Simulation summary

compound  symmetry  functional  result  measured
Y6RhSe3S2  C2/m, no. 12  r²SCAN  Fermi-level density of states 0.40 per eV per atom  -
U3TiGe5 (uranium titanium germanide)  P6_3/mcm, no. 193  r²SCAN  plasma frequency ωp 1.82 eV; √⟨v_F²⟩ 1.67 ×10⁵ m/s; ρ0λ product 29.6 ×10⁻¹⁶ Ω m²; minimum plasma energy ħω_p 1.51 eV; Drude plasma energy (maximum over directions) 2.31 eV; electrical resistivity times electron mean free path (ρ·λ) for transport along the best axis 22.8 ×10⁻¹⁶ Ω m²  -
Au2GaBi2  C2/m  r²SCAN  plasma frequency ωp 5.08 eV; √⟨v_F²⟩ 7.53 ×10⁵ m/s; ρ0λ product 15.6 ×10⁻¹⁶ Ω m²; minimum plasma energy ħω_p 4.21 eV; Drude plasma energy (maximum over directions) 6.33 eV; electrical resistivity times electron mean free path (ρ·λ) for transport along the best axis 10.7 ×10⁻¹⁶ Ω m²  -
Ba2SnAs2 (barium tin arsenide)  P4/mbm, no. 127  r2SCAN+rVV10  resistivity–mean free path product along the worst axis 40.9 ×10⁻¹⁶ Ω m²  -
K2NaInCl6  P21/c  r2SCAN+rVV10  electric field gradient Vzz at K -0.69 ×10²¹ V/m²; electric field gradient asymmetry η at the potassium nucleus 0.16; magnitude of CQ(K) 1.00 MHz; highest-frequency K NQR line 0.504 MHz; electric field gradient Vzz at Na 0.138 ×10²¹ V/m²; electric field gradient asymmetry η at the sodium nucleus 0.85  -
EuOs4B4 (europium osmium boride)  P4_2/n, no. 86  r²SCAN  N_5d(EF) of Eu in states/(eV·Eu atom) 0.32; N_4f(EF) of Eu in states/(eV·Eu atom) 1.04; N_5d(EF) of Os in states/(eV·Os atom) 0.89; N_2p(EF) of B in states/(eV·B atom) 0.13  -
In2(N2H6)F8·2H2O  P-1, no. 2  r2SCAN+rVV10  average atomic basin volume of nitrogen from Bader analysis 11.7 Å^3; average atomic basin volume of hydrogen from Bader analysis 1.7 Å^3; average atomic basin volume of indium from Bader analysis 10.7 Å^3; average atomic basin volume of oxygen from Bader analysis 16.4 Å^3; average atomic basin volume of fluorine from Bader analysis 15.2 Å^3  -
Na3CuF7 (sodium copper fluoride)  Cm, no. 8  r²SCAN  hull distance 73 meV per atom; cohesive energy per atom 3.44 eV/atom; theoretical density 3.18 g/cm³  -
Cu3TiO4 (copper titanium oxide)  P2_1/c, no. 14  HSE06  calculated band gap 2.21 eV  Cu3TiO4 (phase not stated): optical gap 2.15 eV (powder, Tauc plot with exponent 1/2, UV-Vis DRS Tauc plot)
K3LaSb2O6  P-3m1  r²SCAN  magnitude of CQ(Sb) 416 MHz; highest-frequency Sb NQR line 125 MHz; electric field gradient Vzz at O 7.01 ×10²¹ V/m²; electric field gradient asymmetry η at the oxygen nucleus 0.18; magnitude of CQ(O) 4.34 MHz; highest-frequency O NQR line 1.29 MHz  -
Ba2HgF6  Immm  r²SCAN  a-axis hole effective mass 2.2 mₑ; hole effective mass along [010] 11 mₑ  -
intermetallic ZrNi2Cu  Pmmn, no. 59  r²SCAN  bulk modulus B 171 GPa  -